Calculated properties

CoCuNi (space group Cm), [010] axis strained uniaxially by -3% by DFT-r2SCAN -> total magnetic moment per atom 0.81 Bohr magnetons per atom
aluminium monosulfide (AlS), freestanding sheet by HSE06@PBE -> calculated electronic band gap 2.92 eV
ordered ZnS0.5Se0.5 (space group P3m1), +1.6% equibiaxial strain in (0001) by LAK -> hole effective mass (harmonic mean over directions) 0.451 m_0
CdO4SnZn (space group Imma) by DFT-PBEsol (remark: doubtful) -> hole effective mass (harmonic mean over directions) 1.923 m_0
CsO6Te2 (space group R-3m) by MACE-MPA-0 (machine-learned potential) (remark: doubtful) -> Hill shear modulus 46.08 GPa, Hill-averaged Young's modulus 121.0 GPa, elastic constant C11 168.0 GPa, elastic constant C12 76.87 GPa, elastic constant C13 78.05 GPa, elastic constant C33 166.6 GPa
O2SnZn (space group P4mm) by HSE06@PBE -> calculated lowest direct bandgap 2.175 eV
B2FeMn (space group P21/m) by DFT-PBE -> electronic density of states near the Fermi level (within about 0.2 eV) 0.502 states/eV per atom, spin polarisation of the electronic states near the Fermi level -52.84 %, maximum local spin moment 1.637 μB
ordered AlP0.5As0.5 (space group Pmn21) by MACE-MPA-0 (machine-learned potential) (remark: without LO-TO splitting) -> highest Γ-point phonon frequency 405 cm^-1
TaMoC2 (space group P4/mmm), on the lattice of TaNbC2 by DFT-PBEsol -> electronic density of states near the Fermi level (within about 0.2 eV) 0.471 states/eV per atom, ⟨v_F⟩ 6.767 10⁵ m/s, Hill shear modulus 191.7 GPa, Hill-averaged Young's modulus 473.5 GPa, elastic constant C11 538.9 GPa, elastic constant C12 232.3 GPa
Au2S4SnZn (space group I-4) by DFT-PBEsol -> formation energy per atom -0.27 eV per atom
Ba2HfMnO6 (space group P4/mmm) by HSEsol (remark: not the ground state) -> total magnetic moment per atom 0.31 Bohr magnetons per atom
trisilicon tetranitride (Si3N4) (space group P63/m), at 20 GPa, initial structure P63 by DFT-HSE06 -> calculated lowest direct bandgap 6.211 eV [expt.: Si3N4 (γ, spinel, Fd-3m) at ambient pressure: band gap = 5.05 eV (direct)]
CHfN2Ti2 (space group P3m1) by DFT-r2SCAN -> electronic density of states near the Fermi level (within about 0.2 eV) 0.354 states/eV per atom
ordered W0.5Mo0.5O3, freestanding sheet, +2% in-plane biaxial strain by DFT-HSE06 (remark: doubtful) -> conduction band minimum below the vacuum level 8.38 eV
Sc3SnC (space group Pm-3m) by DFT-PBEsol -> incompressibility 109 GPa
rock salt muriate of potash by DFT (LDA) -> CBM effective mass 0.43 m_0 [expt.: electron mass = 0.922 m_e (polaron mass, low temperature, cyclotron resonance)]
Ga2TeSe (space group P-6m2) by PBEsol+D3 -> incompressibility 34 GPa
CeIr2P2 (space group P4/nmm) by MACE-MPA-0 (machine-learned potential) -> atomic volume 16.7 Å³ per atom
Si3P4 (space group I-43d) by PET-OMat-S (machine-learned potential) -> atomic volume 18.8 Å³ per atom
Cl3CsIRb3 (space group Pm-3m), under uniaxial strain of +2% in the [110] direction, other dimensions fixed by HSE06@PBE -> calculated electronic band gap 5.33 eV
dimolybdenum nitride (Mo2N) (space group I41/amd), under uniaxial strain of +2% in the [001] direction, other dimensions fixed by DFT (LDA) (remark: doubtful) -> strain-induced change in total energy 5.913 meV atom⁻¹
gallium monoselenide (GaSe), freestanding sheet, uniaxial strain ε_xx = +1%, x ∥ shortest lattice vector by GLLB-SC (remark: doubtful) -> hole effective mass (harmonic mean over directions) 2.689 m_0
RuNiSi4 (space group R-3m) by r²SCAN+rVV10 (remark: doubtful: it includes the strain energy of another functional's geometry) -> formation energy per atom -0.33 eV per atom
Ba2MoO6Zn (space group Fm-3m), under 12 GPa pressure by HSE06@PBE -> calculated lowest direct bandgap 4.233 eV
MgSn (space group Fm-3m) by DFT-r2SCAN (remark: doubtful: the cell is unstable against strain in DFT) -> elastic constant C11 96.01 GPa, elastic constant C12 16.42 GPa, elastic constant C44 -16.65 GPa
ordered In0.5Ga0.5Se (space group P-6m2) by PET-OMat-S+D3(BJ) (machine-learned potential) (remark: without LO-TO splitting) -> highest Γ-point phonon frequency 286 cm^-1
Cd2SeS (space group P-4m2) by SCAN (remark: doubtful: the result may have an error that comes from the set-up or the analysis; without LO-TO splitting) -> highest Γ-point phonon frequency 254 cm^-1
Al2Ga (space group I4/mmm), under 4 GPa pressure by DFT-PBEsol -> electronic density of states near the Fermi level (within about 0.2 eV) 0.329 states/eV per atom, ⟨v_F⟩ 13.35 10⁵ m/s
PtSSe3Zr, freestanding sheet, +1.5% in-plane biaxial strain by DFT-PBE -> strain-induced change in total energy 3.825 meV atom⁻¹, mean in-plane stress (σ_xx + σ_yy)/2 (negative in compression) 1.144 N/m
Li6In5Sn (space group P3m1) by SevenNet-0 (machine-learned potential) -> lowest optical phonon frequency at Γ (imaginary shown as negative) 14.66 cm^-1
CdHgTe2 (space group P3m1), -1% biaxial strain in the (0001) plane by DFT-PBEsol -> out-of-plane strain ε_⊥ for the (0001) orientation 0.798 %
Co4Fe2InSi (space group R-3m) by MACE-MPA-0 (machine-learned potential) -> incompressibility 191 GPa